Calculated properties

## Hf1 N2 W3 (P4mm), neutral N vacancy (V_N) (next to 4 Hf and 2 W), vs. pure elements, 24 atoms/cell
DFT-HSE06 results
remark: doubtful: it includes the strain energy of another functional's geometry
E_f: 3.24 eV

## Ca1 N1 O2 Ta1 (I4/mcm), neutral N vacancy (V_N), vs. pure elements, 40 atoms/cell
DFT-HSE06 results
remark: doubtful: it includes the strain energy of another functional's geometry
E_f: 3.38 eV

## Pb1 Sn1 Te2 (Pmma), neutral Sn-on-Pb antisite defect (Sn_Pb), vs. pure elements, 32 atoms/cell
DFT-PBEsol results
E_f: 0.21 eV

## HfTa5C6 (P-3m1), neutral Ta vacancy (site 2 of 3), 48-atom cell, from the pure elements
PET-MAD-S 1.6 (machine-learned potential) results
E_f: 4.20 eV

## AgSn2TeSe3 (R-3m), neutral Se-on-Ag antisite, 28-atom cell, from the pure elements
DFT-PBEsol results
E_f: 0.54 eV

## CaSnAs2O8 (C2/m), neutral O vacancy (site 3 of 3), 48-atom cell, from the pure elements
BLYP results
remark: doubtful: it includes the strain energy of another functional's geometry
E_f: 2.36 eV

## TiNbW2Al12 (Pmmm), neutral W vacancy, 32-atom cell, from the pure elements
DFT-PBEsol results
E_f: 0.74 eV

## Ag1 Au12 Zn3 (P4/mmm), neutral Au vacancy (V_Au) (site 3 of 5), vs. pure elements, 32 atoms/cell
r2SCAN+SOC results
remark: doubtful: it includes the strain energy of another functional's geometry
E_f: 0.50 eV

## Al5 As3 Ga1 P3 (Pm), neutral Ga-on-Al antisite defect (Ga_Al) (site 2 of 5), vs. pure elements, 24 atoms/cell
PBEsol+D3(BJ) results
remark: doubtful: it includes the strain energy of another functional's geometry
E_f: 0.24 eV

## C5 Si1 Ta4 Zr2 (Pm), neutral C vacancy (V_C) (site 4 of 5), vs. pure elements, 24 atoms/cell
DFT-r2SCAN results
E_f: 1.76 eV

## Ir4 Sb3 Sn1 Sr2 (P-4m2), neutral Sb vacancy (V_Sb) (4-fold site), vs. pure elements, 30 atoms/cell
DFT-HSE06 results
remark: doubtful: it includes the strain energy of another functional's geometry
E_f: 3.12 eV

## Mo1 N1 (Pm-3m), neutral N vacancy (V_N), supercell of 24 atoms, under molybdenum-rich conditions
r2SCAN+SOC results
E_f: 1.81 eV